DFT results

At the DFT (r2SCAN) level, the (100) surface of Sr2Cu3O5 [Cmmm] (7.8 Å film) shows an average nearest-neighbour interatomic distance of 1.996 Å, a slab thickness between the outermost nuclei of 6.158 Å and a shortest interatomic contact of 1.844 Å.
According to PET-OMat-S (machine-learned potential), Sc4Hf4CoIr3Cu4 [P-43m] has a V/N of 17 Å^3/atom.
According to DFT (LDA), Pd-site Cd (12-fold site) in monoclinic P1 Pd3 Sr1 [C2/m] (sublattice concentration 1/18) has a near-Fermi-level density of states (DOS, window half-width ≈ 0.4 eV) of 0.402 states/eV per atom.
At the DFT (r2SCAN) level, Cr-site Mn in L12 CrNi3 (sublattice concentration 1/8) shows a lattice constant a of 3.525 Å, a ⟨dNN⟩ (dopant site, 12-fold coordination) of 2.510 Å and a relative change in mean atomic volume of -0.076 %.
At the optB88-vdW level, N-site P in hexagonal C1 N2 Nb2 W1 [P-6m2] (sublattice concentration 1/8) shows a near-Fermi-level density of states (DOS, window half-width ≈ 0.4 eV) of 0.265 states/eV per atom.
According to DFT (PBEsol), monoclinic Ca6 S5 (010) [C2/m] (6.0 Å thin film) has a CBM depth below vacuum of 2.6 eV.
At the DFT (r2SCAN) level, the (001) surface of Ir2Si [Pnma] (11.5 Å film) shows a γ_surf of 2.2 J/m^2.
According to hybrid DFT (HSE06), neutral Al on the Lu site in trigonal Al1 Cu1 Lu1 [P31m] (27-atom supercell, elemental reference states) (remark: doubtful: it includes the strain energy of another functional's geometry) has a formation energy E_f of 1.1 eV.
At the HSE03 level, an atomically thin sheet of monoclinic silver chromium thiophosphate [P2/c] (2 monolayers) (remark: not the ground state) shows an effective mass of electrons of 1.01 mₑ.
According to DFT (PBEsol), orthorhombic Cr1 Fe2 Rh3 [Cmmm] (remark: doubtful) has a calculated band gap of 0.0 eV.
At the r²SCAN+SOC level, the (100) surface of LaRu2GeP [I4mm] (6.2 Å film) shows a work function φ of 4.0 eV.
At the DFT (r2SCAN) level, tetragonal Cl4 Cs2 I2 Te1 (101) [I4/mmm] (18.8 Å thin film) shows an ionization energy of 5.9 eV.